Compound  Symmetry  Functional  Remark  Result
I4/m Hf5Te4(110) on Im-3m Mo(110)  -  r²SCAN+rVV10  -  ideal work of separation (W_sep) 2.47 J m-2; shortest interatomic distance across the interface 2.77 Å; work function of Hf5Te4 minus that of Mo -1.16 eV
Cmcm Ta3N5(001) on I41/amd TiO2(101)  -  r²SCAN+rVV10 with HSE06 band edges  -  valence-band offset (Ta3N5 minus TiO2) 1.87 eV; conduction-band offset (Ta3N5 minus TiO2) 0.509 eV
R-3m LaSb5O12(10-14) on Pnma GeS(001)  -  r²SCAN+rVV10 with HSE06 band edges  -  valence-band offset (LaSb5O12 minus GeS) -3.11 eV; conduction-band offset (LaSb5O12 minus GeS) -0.0942 eV
I41md TaAs(001) on P21/c As2Se3(010)  -  r²SCAN+rVV10 with HSE06 band edges  this method failed a lab check: a barrier's change between two metals on one substrate  Schottky barrier to the conduction band 0.983 eV; Schottky barrier to the valence band 0.981 eV
strontium hafnate (001)/lanthanum indate (100) junction  -  r²SCAN+rVV10 with HSE06 band edges  -  valence-band offset (SrHfO3 minus LaInO3) -0.326 eV; conduction-band offset (SrHfO3 minus LaInO3) 1.07 eV
AlGaN2 (100) [wurtzite (11-20)]/Y3TaO7 (010) junction  -  r²SCAN+rVV10 with HSE06 band edges  -  valence-band offset (AlGaN2 minus Y3TaO7) 0.279 eV; conduction-band offset (AlGaN2 minus Y3TaO7) -0.398 eV
gallium(II) sulfide (0001)/silica (101) (P41212) junction  -  r²SCAN+rVV10 with HSE06 band edges  -  valence-band offset (GaS minus SiO2) 3.29 eV; conduction-band offset (GaS minus SiO2) -1.99 eV
Pm-3m Pd3Sn(100) on P-43m Cu3NbS4(100)  -  r²SCAN+rVV10  -  shortest interatomic distance across the interface 2.36 Å; dipole-induced potential shift at the interface -0.0401 eV
ruthenium diphosphide (010)/silicon (100) interface, coincidence cell 3  -  r²SCAN+rVV10  -  shortest interatomic distance across the interface 2.24 Å; dipole-induced potential shift at the interface 0.186 eV
Si1−xGex (x = 0.625)/Si1−xGex (x = 0.5) heterojunction grown on Si(001)  -  HSE06+SOC  -  conduction-band offset (Si0.5Ge0.5 minus Si0.375Ge0.625) -0.0468 eV; valence-band offset (Si0.375Ge0.625 minus Si0.5Ge0.5) 0.135 eV; calculated bandgap of Si0.375Ge0.625 0.693 eV; calculated bandgap of Si0.5Ge0.5 0.781 eV
boron arsenide (111)A/titanium dioxide (110) (P42/mnm) interface, coincidence cell 2  -  r²SCAN+rVV10  -  ideal work of separation (W_sep) 1.65 J m-2; shortest interatomic distance across the interface 1.38 Å; dipole-induced potential shift at the interface -0.575 eV
molybdenum monocarbide (10-11)/Ca2PI (0001) interface  -  r²SCAN+rVV10  -  shortest interatomic distance across the interface 2.87 Å; dipole-induced potential shift at the interface 0.402 eV
RuIn3 (101)/Sr2SnS4 (010) junction  -  r²SCAN+rVV10 with HSE06 band edges  -  valence-band offset (RuIn3 minus Sr2SnS4) 2.46 eV; conduction-band offset (RuIn3 minus Sr2SnS4) -0.566 eV
sodium (110)/Pt2Ge3 (001) interface, coincidence cell 2  -  r²SCAN+rVV10  -  ideal work of separation (W_sep) 1.37 J m-2; shortest interatomic distance across the interface 2.89 Å; work function of Na minus that of Pt2Ge3 -1.81 eV
Ga3AlN4  Pm  r²SCAN+rVV10  -  bulk modulus B 204 GPa
Im-3m Nb(110) on P63/mmc Na3As(0001)  -  r²SCAN+rVV10 with HSE06 band edges  this method failed a lab check: a barrier's change between two metals on one substrate  Schottky barrier to the conduction band -0.242 eV; Schottky barrier to the valence band 0.958 eV